Simulation summary

[r²SCAN] Ti2NbN3 [I4/mmm], +1.5% biaxial strain in the (001) plane: strain along the (001) plane normal = -0.646 %
[r²SCAN] rhombohedral Li2AsTaO6 [R3, no. 146]: computed Eg = 3.38 eV
[PBE] orthorhombic MnPdCoNi5 [Pmm2, no. 25]: total magnetic moment per atom = 1.06 Bohr magnetons per atom
[SevenNet-0 (machine-learned potential)] tetragonal Cs3CoBr5 [I4/mcm, no. 140], (001) plane strained biaxially by +1%: strain energy per atom = 0.367 meV atom⁻¹, average in-plane stress (tensile positive) = 0.144 GPa
[PET-OMAD-S (machine-learned potential)] rhombohedral Al2AsSb [R3m, no. 160]: shear modulus (VRH average) = 31.27 GPa, E_VRH = 79.23 GPa, elastic stiffness coefficient c11 = 102.3 GPa, elastic stiffness coefficient c12 = 33.64 GPa, elastic stiffness coefficient c13 = 31.58 GPa, elastic stiffness coefficient c33 = 112.2 GPa
[PBE+D3] elpasolite dipotassium sodium hexafluoroaluminate, +1.5% (111) biaxial strain, out-of-plane dimension fixed: computed direct gap Eg,dir = 6.694 eV
[PBEsol] anti-Ruddlesden-Popper Ca4Sb2O [I4/mmm], +1.6% biaxial strain in the (001) plane, other dimensions held (remark: doubtful): static dielectric constant = 29.1
[PBE0@PBE] monoclinic Sn3GeSi2N8 [Pm, no. 6], +1.6% (010) biaxial strain, out-of-plane dimension fixed: computed Eg = 2.82 eV
[HSE06@PBE] orthorhombic disilicon dinitride oxide [Cmc2_1, no. 36], uniaxially strained by -1.2% along [100]: computed direct gap Eg,dir = 6.702 eV
[PBE] beta-tridymite silica, (11-20) plane strained biaxially by -3%: lattice constant a = 5.230 Å, c-axis length = 8.400 Å, volumetric mass density = 1.948 g/cm³, avg. NN distance rNN = 1.607 Å, shortest Si–neighbor distance in the first coordination shell = 1.600 Å, first-shell Si bond distance (max.) = 1.618 Å [experiment: unstrained SiO2 (high tridymite, P63/mmc): a = 5.03, c = 8.22 Å (high-temperature form), density 2.2 g/cm³ (given as specific gravity)]
[r²SCAN] Mo2CoS4 [C2/m]: DOS within ~0.2 eV of EF = 0.390 states/eV per atom
[PBE] cubic MgZnSc4O8 [F-43m, no. 216]: reciprocal of the direction-averaged inverse hole effective mass = 1.082 m_e
[PBE] monoclinic Cd4Zn2Se3Te3 [Cm, no. 8], uniaxially strained by -3.6% along [010]: cell volume per atom = 30.3 Å³ per atom
[PET-OMat-S (machine-learned potential)] tetragonal Cd2PbGeAs4 [I-4, no. 82] (remark: without LO-TO splitting): highest Γ-point phonon frequency = 231 cm⁻¹
[HSEsol] InScS3, 2D sheet (remark: doubtful): ionization energy = 7.35 eV
[PBEsol0] tetragonal YTiAl2O6 [I-42m, no. 121]: total magnetic moment per atom = 0.10 Bohr magnetons per atom